DFT results

## Sc6MgHf [P4/mmm]
r2SCAN results
volume: 24.2 Å³ per atom